Simulation summary

| formula | symmetry | case | method | remark | result |
|---|---|---|---|---|---|
| otherwise hydrogen-covered silicon (110) face | - | band of the Ge-H stretch of GeH bonded to two Ge and two Si (one mode per cell) at the reacting site after the step GeH3* → GeH* + H2(g) (at two bonded surface atoms (Ge-GeH3 and Ge-H)), 1.3 nm² supercell | rev-vdW-DF2 | the product may have lower forms | ω<sub>harm</sub> 1949 cm⁻¹ |
| α-cristobalite SiO<sub>2</sub>(101) at a coverage of 4.9 NH<sub>2</sub> nm⁻² | - | band of the antisymmetric Si-N stretch of NH bonded to two Si (one mode per cell) at the reacting site after the step N-H* + SiMe3(NMe2) → N-SiMe3* + HNMe2, 1.6 nm² supercell | r2SCAN+rVV10 | such values missed their lab check in r2SCAN+rVV10; one of several forms of this termination; the product may have lower forms | ω<sub>harm</sub> 965 cm⁻¹ |
| corundum (aluminium oxide) | - | Be on the Al site, charge +1, C1 but nearly C3 symmetry, local vibrational mode: the 2nd highest of 2 | RPBE at r2SCAN's lattice | its lab check passed, but had no case like this; may lie within the host's longitudinal optical band | harmonic vibrational wavenumber 906 cm⁻¹ |
| GaN(0001) with OH and H<sub>2</sub>O coadsorbed in a 3:1 ratio and occupying all top-layer Ga sites | - | band of the bend of OH bonded to Ga (the lower in wavenumber of 2 such; 2 modes per cell), 1.0 nm² supercell | rev-vdW-DF2 | the slab has an unscreened polarization field | intensity-weighted harmonic frequency ΣI_iω_i/ΣI_i 874 cm⁻¹ |
| β-Si3N4 | P63/m | interstitial C, charge +3, Cs symmetry, local vibrational mode: the 2nd highest of 3 | r²SCAN | - | harmonic vibrational wavenumber 1218 cm⁻¹; ω<sub>harm</sub> (¹²C → ¹³C at the defect's C) 1189 cm⁻¹; harmonic wavenumber after ¹⁴N → ¹⁵N isotope substitution at an N site 1.42 Å from the defect C atom 1210 cm⁻¹ |
| m-hafnium dioxide | - | Y on the Hf site neighboring N on the O site, charge +4, at a 3-fold site of O, C1 symmetry, local vibrational mode: the 2nd highest of 3, mainly a stretch of O-N | HSE06 at r2SCAN's lattice | its lab check passed, but had no case like this | harmonic vibrational wavenumber 1325 cm⁻¹ |
| GaAs(100)-(2×2), ending in As dimers with one H each | - | band of the bend of AsH bonded to As and two Ga (the higher in wavenumber of 2 such; 4 modes per cell), 1.3 nm² supercell | rev-vdW-DF2 | - | intensity-weighted harmonic frequency ΣI_iω_i/ΣI_i 592 cm⁻¹ |
| β-gallia | C2/m | N on the O site neighboring C on the O site, charge -1, at a 3-fold site of O, C1 but nearly Cs symmetry, local vibrational mode: the 2nd highest of 2, shared by the defect's C and N | HSE06 at r2SCAN's lattice | its lab check passed, but had no case like this; may lie within the host's longitudinal optical band | harmonic vibrational wavenumber 875 cm⁻¹ |
| otherwise H-covered 3C-SiC(001)-2×1 | - | band of the bend of SiH bonded to two C and Si (the higher in wavenumber of 2 such; one mode per cell) at the reacting site before the step C2H2(g) → C2H2* (at the two atoms of one dimer (bare Si and bare Si)), 1.5 nm² supercell | GGA-PBEsol | less sure, as it couples to atoms that were held | ω<sub>harm</sub> 695 cm⁻¹ |
| otherwise H-covered Ge(001)-2×1, with its top layer of Si | - | band of the Si-Cl stretch of Cl bonded to Si (one mode per cell) at the reacting site before the step Cl* + H* → HCl(g) (with both atoms from the first of two neighbouring top atoms that aren't dimerised (SiH-Cl and SiH-H); each site atom also has an outer H), 2.6 nm² supercell | GGA-PBEsol | - | ω<sub>harm</sub> 517 cm⁻¹ |